Hf2SnPtSe8 in P2/m, +1.2% uniaxial strain along [100]
functional: rVV10
density of states within about 0.4 eV of the Fermi level: 0.284 states/eV per atom
energy relative to the unstrained cell: 0.738 meV/atom
uniaxial stress, positive in tension: 0.826 GPa

Mo3SnS7Te in P3m1, +1% uniaxial strain along [1-100]
functional: OFR2
density of states within about 0.4 eV of the Fermi level: 0.092 states/eV per atom